Q: What does transition-state theory on HSE06-D3(BJ)//r²SCAN+rVV10 give for the reaction O-[C3H9Si]* + InCp → O-In* + [C3H9Si]C5H5 (InCp = (cyclopentadienyl)indium) at a full inhibitor layer of (dimethylamino)trimethylsilane (bound by SiMe3(NMe2) + H* → SiC3H9* + C2H7N; 2.7 per nm²) on amorphous Al2O3 with 7.2×10¹⁴ OH/cm² (surface cell area 1.11 nm², p = 10 Pa) (remark: not checked against measurements; an unconfirmed saddle; one patch of a glass that a learned potential made; the slab has a lower form; with estimated vibrations)?
A: The decadic logarithm of the rate coefficient in s⁻¹ for reaction out of the adsorbed state at 250 °C is -11.6.

Q: What does transition-state theory on optB88-vdW//r²SCAN+rVV10 give for the reaction [C4H9S]* + AlCl3 → Cl* + [C4H9S]AlCl2* at a full inhibitor layer of butanethiol (bound by BuSH → C4H9S* + ½ H2; 5.9 per nm²), less one molecule per cell, on bare Mo(110) (1.54 nm² cell, gas at 10 Pa) (remark: not checked against measurements; from a constrained structure, not a true saddle; the rate leaves out the wait in a deeper state, so may be far too fast; the top may be a constrained point on the way into the layer; with estimated vibrations)?
A: The decadic logarithm of the rate coefficient in s⁻¹ for reaction out of the adsorbed state at 250 °C is 7.1.

Task: estimate the transition-state theory on optB88-vdW//r²SCAN+rVV10 result for the reaction [C4H9S]* + MoCp2H2 → H* + [C4H9S]MoH(C5H5)2 (MoCp2H2 = bis(cyclopentadienyl)dihydridomolybdenum) at a full inhibitor layer of butanethiol (bound by BuSH → C4H9S* + ½ H2; 6.1 per nm²), less one molecule per cell, on clean W(110) (surface cell area 1.48 nm², p = 10 Pa) (remark: not checked against measurements; from a constrained structure, not a true saddle; the reference layer relaxed to a lower form; the top may be a constrained point on the way into the layer; with estimated vibrations).
Answer: decadic logarithm of the rate coefficient in s⁻¹ for reaction out of the adsorbed state at 250 °C -19.7

Task: estimate the transition-state theory on optB88-vdW//r²SCAN+rVV10 result for the reaction Hf(NMe2)4 → Hf(NMe2)3* + NMe2* (Hf(NMe2)4 = tetrakis(dimethylamido)hafnium) at a full inhibitor layer of butanethiol (bound by BuSH → C4H9S* + ½ H2; 6.5 per nm²) on clean NiAl(110) (surface cell area 0.92 nm², p = 10 Pa) (remark: not checked against measurements; a surface atom is drawn up, over an unknown barrier; an inhibitor lifts off the surface, over an unknown barrier; an unconfirmed saddle; crowded by its periodic images; includes a rearrangement of the surface; with estimated vibrations).
Answer: decadic logarithm of the rate coefficient in s⁻¹ for reaction out of the adsorbed state at 250 °C -7.4

Q: What does transition-state theory on optB88-vdW//r²SCAN+rVV10 give for the reaction MoF6 → MoF5* + F* at a full inhibitor layer of acetylacetone (enol) (bound by Hacac → C5H7O2* + ½ H2; 3.4 per nm²) on clean TiN(100) (surface cell area 1.78 nm², p = 10 Pa) (remark: not checked against measurements; each molecule is taken to wait as the bound ion; from a constrained structure, not a true saddle; its electronic state is in doubt; the adsorbed precursor is ionized, so this holds only at about one per cell; the top may be a constrained point on the way into the layer; with estimated vibrations)?
A: The decadic logarithm of the rate coefficient in s⁻¹ for reaction out of the adsorbed state at 400 °C is -1.3.

Task: estimate the transition-state theory on rev-vdW-DF2//r²SCAN+rVV10 result for the reaction [C6H6N]* + GaCl3 → Cl* + [C6H6N]GaCl2 at a full inhibitor layer of aniline (bound by aniline + OH* → C6H6N* + H2O; 4.2 per nm²), less one molecule per cell, on amorphous HfO2 with 6.7×10¹⁴ OH/cm² (surface cell area 1.19 nm², p = 10 Pa) (remark: not checked against measurements; from a constrained structure, not a true saddle; one patch of a glass that a learned potential made; with estimated vibrations).
Answer: decadic logarithm of the rate coefficient in s⁻¹ for reaction out of the adsorbed state at 250 °C 7.1

Q: What does transition-state theory on rev-vdW-DF2//r²SCAN+rVV10 give for the reaction RuO4 → RuO3* + O* at a full inhibitor layer of ethanethiol (bound by EtSH → C2H5S* + ½ H2; 6.3 per nm²) on clean Ru(0001) (surface cell area 1.57 nm², p = 10 Pa) (remark: not checked against measurements; each molecule is taken to wait as the bound ion; from a constrained structure, not a true saddle; the adsorbed precursor is ionized, so this holds only at about one per cell; the inhibitors move aside, over an unknown barrier; the rate leaves out the wait in a deeper state, so may be far too fast; the top may be a constrained point on the way into the layer; with estimated vibrations)?
A: The decadic logarithm of the rate coefficient in s⁻¹ for reaction out of the adsorbed state at 250 °C is 1.4.

Q: What does transition-state theory on optB88-vdW//r²SCAN+rVV10 give for the reaction [C6H5N]H* + Ta(NMe2)5 → [C6H5N]Ta(NMe2)4* + HNMe2 (Ta(NMe2)5 = pentakis(dimethylamido)tantalum) at a full inhibitor layer of aniline (bound by aniline → C6H6N* + ½ H2; 5.4 per nm²) on clean Cu(111) (surface cell area 1.48 nm², p = 10 Pa) (remark: not checked against measurements; a lower path may exist; an inhibitor lifts off the surface, over an unknown barrier; from a constrained structure, not a true saddle; includes a rearrangement of the surface; its electronic state is in doubt; with estimated vibrations)?
A: The decadic logarithm of the rate coefficient in s⁻¹ for reaction out of the adsorbed state at 250 °C is -67.7.

Q: What does transition-state theory on HSE06-D3(BJ)//r²SCAN+rVV10 give for the reaction O-H* + Mo(MeCp)(CO)2(NO) → O-Mo(CO)2(NO)* + MeCpH (Mo(MeCp)(CO)2(NO) = dicarbonyl(methylcyclopentadienyl)(nitrosyl)molybdenum) at a full inhibitor layer of acetic acid (bound by AcOH + OH* → C2H3O2* + H2O; 3.4 per nm²), less one molecule per cell, on amorphous SiO2 with 4.1×10¹⁴ OH/cm² (surface cell area 1.45 nm², p = 10 Pa) (remark: not checked against measurements; a higher saddle may lie on the way; an unconfirmed saddle; one patch of a glass that a learned potential made; the slab has a lower form; with estimated vibrations)?
A: The decadic logarithm of the rate coefficient in s⁻¹ for reaction out of the adsorbed state at 250 °C is -3.0.

Task: estimate the transition-state theory on r²SCAN+rVV10 result for the reaction [C4H7O]* + Hf(NMe2)4 → NMe2* + [C4H7O]Hf(NMe2)3* (Hf(NMe2)4 = tetrakis(dimethylamido)hafnium) at a full inhibitor layer of butanal (bound by butanal → C4H7O* + H*; 3.8 per nm²) on clean C54-TiSi2(001) surface (surface cell area 1.57 nm², p = 10 Pa) (remark: not checked against measurements; from a constrained structure, not a true saddle; the slab has a lower form; with estimated vibrations).
Answer: decadic logarithm of the rate coefficient in s⁻¹ for reaction out of the adsorbed state at 250 °C -6.1

Task: estimate the transition-state theory on rev-vdW-DF2//r²SCAN+rVV10 result for the reaction [C2H3O2]* + CoCp2 → C5H5* + [C2H3O2]Co(C5H5)* (CoCp2 = bis(cyclopentadienyl)cobalt) at a full inhibitor layer of acetic acid (bound by AcOH → C2H3O2* + ½ H2; 6.8 per nm²) on clean Co(0001) (surface cell area 1.47 nm², p = 10 Pa) (remark: not checked against measurements; a structure isn't fully relaxed; from a constrained structure, not a true saddle; its electronic state is in doubt; with estimated vibrations).
Answer: decadic logarithm of the rate coefficient in s⁻¹ for reaction out of the adsorbed state at 250 °C -27.3

Task: estimate the transition-state theory on optB88-vdW//r²SCAN+rVV10 result for the reaction Ru(chd)(CO)3 → C9H7O3Ru* + H* (by C-H scission; Ru(chd)(CO)3 = tricarbonyl(1,3-cyclohexadiene)ruthenium) on amorphous RuO2 film on Ru(0001) bearing 3.8 OH/nm² (model of the native oxide on Ru) (surface cell area 1.57 nm², p = 10 Pa) (remark: r2SCAN+rVV10 missed its lab check on sticking probabilities; a lower, reacted state exists; its electronic state is in doubt; one patch of a glass that a learned potential made; with estimated vibrations).
Answer: decadic logarithm of the rate coefficient in s⁻¹ for reaction out of the adsorbed state at 250 °C 1.6

Q: What does transition-state theory on HSE06-D3(BJ)//r²SCAN+rVV10 give for the reaction Ru(PhEt)(Et-chd) → C16H21Ru* + H* (by C-H scission; Ru(PhEt)(Et-chd) = (1-ethyl-1,4-cyclohexadiene)(ethylbenzene)ruthenium) on a-MoO3 surface (4.1 OH nm⁻²) representing the native oxide of molybdenum (surface cell area 1.46 nm², p = 10 Pa) (remark: r2SCAN+rVV10 missed its lab check on sticking probabilities; a lower path may exist; an upper limit; from a constrained structure, not a true saddle; its electronic state is in doubt; one patch of a glass that a learned potential made; with estimated vibrations)?
A: The decadic logarithm of the rate coefficient in s⁻¹ for reaction out of the adsorbed state at 250 °C is -2.4.

Q: What does transition-state theory on optB88-vdW//r²SCAN+rVV10 give for the reaction MoCl5 → MoCl4* + Cl* at a full inhibitor layer of aniline (bound by aniline + OH* → C6H6N* + H2O; 4.9 per nm²) on hydroxylated wurtzite ZnO(0001), with 5.6 bridging OH per nm² (1.44 nm² cell, gas at 10 Pa) (remark: not checked against measurements; a structure isn't fully relaxed; from a constrained structure, not a true saddle; the adsorbed precursor is ionized, so this holds only at about one per cell; the polar slab has an unscreened field; with estimated vibrations)?
A: The decadic logarithm of the rate coefficient in s⁻¹ for reaction out of the adsorbed state at 400 °C is -41.4.

Task: estimate the transition-state theory on HSE06-D3(BJ)//r²SCAN+rVV10 result for the reaction MoOF3* + H2 → MoHF3(OH)* on amorphous WO3 with 4.1 OH per nm² (a model of tungsten's native oxide) on which MoOF4 has reacted with a surface O-H* to give O-MoOF3* and HF (surface cell area 1.46 nm², p = 10 Pa) (remark: not checked against measurements; from a constrained structure, not a true saddle; one patch of a glass that a learned potential made; the precursor's own reaction is doubtful; with estimated vibrations).
Answer: decadic logarithm of the rate coefficient in s⁻¹ for reaction out of the adsorbed state at 250 °C -10.4

Q: What does transition-state theory on rev-vdW-DF2//r²SCAN+rVV10 give for the reaction Si-H* + HfCp(NMe2)3 → Si-NMe2* + HfH(C5H5)(NMe2)2 (HfCp(NMe2)3 = (cyclopentadienyl)tris(dimethylamido)hafnium) on Si0.5Ge0.5(100)-(2×1), with one H on each dimer atom (1.22 nm² cell, gas at 10 Pa) (remark: this method missed its lab check on sticking probabilities; one random arrangement of the alloy; with estimated vibrations)?
A: The decadic logarithm of the rate coefficient in s⁻¹ for reaction out of the adsorbed state at 250 °C is 3.4.